First-principles data

crystal & case & method & remark & forward intrinsic coercive field (maximum-slope estimate from the switching path) [MV/cm] & intrinsic coercive field from max. dE/dP along the path, backward switching [MV/cm] \\
\hline
bismuth-doped Hf0.5Zr0.5O2 in the polar Pca2_1 phase, Bi on 18.8% of cation sites with compensating V_O on 4.69% of O sites & stress-free, one quasi-random Hf13Zr13Bi6O61 cell, uniform polarization reversal with the polar and spacer layers swapping roles & DFT-PBEsol & the same calculation in r2SCAN+rVV10 missed its lab check; includes an atom's hop to another site; real films switch at far lower fields & 10.8 & 6.4 \\
wurtzite-type Al0.67Sc0.33N with lanthanum substituted on 4.17% of the cation sites & stress-free, one quasi-random Al30Sc16La2N48 cell, uniform polarization reversal through the layered hexagonal structure & DFT (LDA) & the same calculation in r2SCAN+rVV10 missed its lab check; real films switch at far lower fields & 11.1 & 12.4 \\
lead-doped ZrO2 in the polar Pca2_1 phase, Pb on 9.38% of cation sites with compensating V_O on 4.69% of O sites & stress-free, one quasi-random Zr29Pb3O61 cell, uniform polarization reversal with oxygen crossing the cation planes, through Pbcm & DFT (LDA) & the same calculation in r2SCAN+rVV10 missed its lab check; real films switch at far lower fields & 12.6 & 14.0 \\
wurtzite-type ZnO with magnesium substituted on 16.7% of the cation sites & stress-free, one quasi-random Zn40Mg8O48 cell, uniform polarization reversal through the layered hexagonal structure & r²SCAN+rVV10 & this method missed its lab check; real films switch at far lower fields & 14.8 & 14.8 \\